First-principles data

interstitial nitrogen under the surface of ferromagnetic nickel(111) (most stable subsurface site within 2.15 Å of the surface, 2.1 N per nm²) was studied in RPBE on rescaled rev-vdW-DF2 geometries (remark: the same calculation in rev-vdW-DF2 missed its lab check on pure metals), where its absorption energy (N taken from gaseous NH3 minus 3/2 H2, negative if exothermic) equals 1.69 eV and its energy relative to N on the surface equals 0.73 eV. B at a subsurface interstitial site of the Si/Ti-terminated TiSi(210) surface (axes b < c < a, 1.0 B atoms/nm², most stable site 2.15 to 4.3 Å deep) was studied in RPBE on rescaled rev-vdW-DF2 geometries (remark: the same calculation in rev-vdW-DF2 missed its lab check on pure metals), where its absorption energy (B taken from gaseous BH3 minus 3/2 H2, negative if exothermic) equals 0.20 eV and its energy relative to B on the surface equals -0.51 eV. Within BEEF-vdW on rescaled rev-vdW-DF2 geometries, interstitial sulfur just below the molybdenum (100) surface (1.3 × 10¹⁴ S atoms/cm², most stable position in the 2.15–4.3 Å depth range) (remark: the same calculation in rev-vdW-DF2 missed its lab check on pure metals) is found to have an absorption energy (S taken from gaseous H2S minus H2, negative if exothermic) of 3.50 eV and an energy relative to S on the surface of 6.72 eV. C absorbed interstitially just under the Al-terminated Al3Ta(110) surface (most stable subsurface site within 2.15 Å of the surface, 1.4 C per nm²) was studied in BEEF-vdW on rescaled rev-vdW-DF2 geometries (remark: the same calculation in rev-vdW-DF2 missed its lab check on pure metals), where its absorption energy (C taken from gaseous CH4 minus 2 H2, negative if exothermic) equals 2.16 eV and its energy relative to C on the surface equals -0.60 eV. Within rev-vdW-DF2, N occupying an interstitial site under the Al-terminated (110) surface of gamma-TiAl (indices of the four-atom cell, 1.5 N atoms/nm², most stable site up to 2.15 Å deep) (remark: this method missed its lab check on pure metals) is found to have an absorption energy (N taken from gaseous NH3 minus 3/2 H2, negative if exothermic) of -1.55 eV and an energy relative to N on the surface of -0.32 eV. interstitial sulfur just below the titanium (0001) surface (most stable subsurface site within 2.15 Å of the surface, 1.9 S per nm²) was studied in BEEF-vdW on rescaled rev-vdW-DF2 geometries (remark: the same calculation in rev-vdW-DF2 missed its lab check on pure metals; magnetic, but relaxed without spin), where its absorption energy (S taken from gaseous H2S minus H2, negative if exothermic) equals -1.74 eV and its energy relative to S on the surface equals 1.58 eV. N absorbed interstitially just under the Al-terminated NiAl(100) surface (1.5 × 10¹⁴ N atoms/cm², most stable position in the 2.15–4.3 Å depth range) was studied in RPBE on rescaled rev-vdW-DF2 geometries (remark: the same calculation in rev-vdW-DF2 missed its lab check on pure metals; the clean slab may be magnetic), where its absorption energy (N taken from gaseous NH3 minus 3/2 H2, negative if exothermic) equals 2.61 eV. Within rev-vdW-DF2, subsurface interstitial B under the Mo/Si-terminated tetragonal MoSi2(110) surface (1.9 B atoms/nm², most stable site 2.15 to 4.3 Å deep) (remark: this method missed its lab check on pure metals) is found to have an absorption energy (B taken from gaseous BH3 minus 3/2 H2, negative if exothermic) of 0.39 eV and an energy relative to B on the surface of 0.73 eV. Within BEEF-vdW on rescaled rev-vdW-DF2 geometries, S absorbed interstitially just under the Si-terminated Mo3Si(110) surface (1.5 × 10¹⁴ S atoms/cm², most stable position in the 2.15–4.3 Å depth range) (remark: the same calculation in rev-vdW-DF2 missed its lab check on pure metals; metastable, as a structure with a displaced host atom lies over 1 eV lower) is found to have an absorption energy (S taken from gaseous H2S minus H2, negative if exothermic) of 4.45 eV and an energy relative to S on the surface of 6.14 eV. subsurface interstitial Cl under the Al/Ru-terminated RuAl(110) surface (1.3 Cl atoms/nm², most stable site 2.15 to 4.3 Å deep) was studied in r²SCAN+rVV10 on rescaled rev-vdW-DF2 geometries (remark: the same calculation in rev-vdW-DF2 missed its lab check on pure metals; the slab may have a lower magnetic state; metastable, as a structure with a displaced host atom lies lower), where its absorption energy (Cl taken from gaseous HCl minus ½ H2, negative if exothermic) equals 5.02 eV and its energy relative to Cl on the surface equals 6.55 eV. O at a subsurface interstitial site of the Si/Ti-terminated Ti5Si3(0001) surface (most stable subsurface site within 2.15 Å of the surface, 2.1 O per nm²) was studied in rev-vdW-DF2 (remark: this method missed its lab check on pure metals), where its absorption energy (O taken from gaseous H2O minus H2, negative if exothermic) equals -3.58 eV and its energy relative to O on the surface equals -0.38 eV. Within RPBE on rescaled rev-vdW-DF2 geometries, interstitial hydrogen just below the ruthenium (10-10) surface (1.4 × 10¹⁴ H atoms/cm², most stable position in the 2.15–4.3 Å depth range) is found to have an absorption energy (H taken from gaseous ½ H2, negative if exothermic) of 0.47 eV. Within r²SCAN+rVV10 on rescaled rev-vdW-DF2 geometries, subsurface interstitial Cl under the Rh(111) surface (1.8 Cl atoms/nm², most stable site 2.15 to 4.3 Å deep) (remark: the same calculation in rev-vdW-DF2 missed its lab check on pure metals; the slab may have a lower magnetic state; metastable, as a structure with a displaced host atom lies over 1 eV lower) is found to have an absorption energy (Cl taken from gaseous HCl minus ½ H2, negative if exothermic) of 6.28 eV and an energy relative to Cl on the surface of 7.76 eV. Cl at a subsurface interstitial site of the Co/Si-terminated CoSi2(110) surface (1.2 × 10¹⁴ Cl atoms/cm², most stable position in the 2.15–4.3 Å depth range) was studied in rev-vdW-DF2 (remark: this method missed its lab check on pure metals; metastable, as a structure with a displaced host atom lies over 1 eV lower), where its absorption energy (Cl taken from gaseous HCl minus ½ H2, negative if exothermic) equals 4.68 eV and its energy relative to Cl on the surface equals 5.77 eV. Within r²SCAN+rVV10 on rescaled rev-vdW-DF2 geometries, subsurface interstitial C under the Al-terminated Al3Ti(110) surface (1.4 C atoms/nm², most stable site up to 2.15 Å deep) (remark: the same calculation in rev-vdW-DF2 missed its lab check on pure metals) is found to have an absorption energy (C taken from gaseous CH4 minus 2 H2, negative if exothermic) of 1.29 eV and an energy relative to C on the surface of -1.09 eV. Within rev-vdW-DF2, interstitial oxygen just below the iridium (100) surface (1.7 × 10¹⁴ O atoms/cm², most stable position in the 2.15–4.3 Å depth range) (remark: this method missed its lab check on pure metals; the real surface reconstructs, unlike this one) is found to have an absorption energy (O taken from gaseous H2O minus H2, negative if exothermic) of 4.51 eV and an energy relative to O on the surface of 4.11 eV. Within rev-vdW-DF2, C at a subsurface interstitial site of the Ni/Si-terminated NiSi(010) surface (with b < a < c, C loading of 1.7 atoms/nm², energetically preferred site down to 2.15 Å beneath the surface) (remark: this method missed its lab check on pure metals; a host atom moved far off its site) is found to have an absorption energy (C taken from gaseous CH4 minus 2 H2, negative if exothermic) of 2.42 eV and an energy relative to C on the surface of 0.67 eV. Within rev-vdW-DF2, interstitial hydrogen just below the palladium (100) surface (1.6 × 10¹⁴ H atoms/cm², most stable position in the 2.15–4.3 Å depth range) is found to have an absorption energy (H taken from gaseous ½ H2, negative if exothermic) of -0.03 eV.